Computed values

formula; symmetry; case; theory; result
PdAu4Sn; C2/m, No. 12; -; DFT-PBEsol; lowest ω_opt(Γ) (< 0 if imaginary) 52.64 cm-1
AgGaSe2; P-4m2, No. 115; -; rev-vdW-DF2; lowest ω_opt(Γ) (< 0 if imaginary) -40.41 cm-1
BaSrBiSbO6; R3; -; DFT-PBEsol; lowest ω_opt(Γ) (< 0 if imaginary) 65.93 cm-1
Ti2AlC; R-3m, No. 166; -1.5% biaxial strain in the (11-20) plane; DFT-HSE06; lowest ω_opt(Γ) (< 0 if imaginary) 192.6 cm-1
Cd5HgS4Te2; P1, No. 1; -; Stillinger-Weber (force field); lowest ω_opt(Γ) (< 0 if imaginary) 63.73 cm-1
ordered Mg0.5Hg0.5S0.25Se0.75; P3m1, No. 156; -; r2SCAN+D3(BJ); lowest ω_opt(Γ) (< 0 if imaginary) 20.20 cm-1
Sr2Ag; Pnnm, No. 58; at 4 GPa; AM05; lowest ω_opt(Γ) (< 0 if imaginary) 15.67 cm-1
TiNi3; Pm-3m, No. 221; on the lattice of TiRh3; DFT-PBEsol; lowest ω_opt(Γ) (< 0 if imaginary) 126.1 cm-1
RbHgInBr6; P312; -; DFT-r2SCAN; "lowest ω_opt(Γ) (< 0 if imaginary) 28.12 cm-1; one-third of the trace of the high-frequency dielectric tensor 3.240; orientationally averaged refractive index in the long-wavelength limit 1.800"
Al2CTe; P-4m2, No. 115; -; PET-OMAD-S (machine-learned potential); lowest ω_opt(Γ) (< 0 if imaginary) 149.1 cm-1
NiSi; Pmmn, No. 59; +1.12% shear strain between [001] and [010]; PET-OMat-S (machine-learned potential); lowest ω_opt(Γ) (< 0 if imaginary) 184.2 cm-1
Rb2LiYI6; Fm-3m, No. 225; on the lattice of Cs2LiYI6; DFT-HSE06; lowest ω_opt(Γ) (< 0 if imaginary) -25.23 cm-1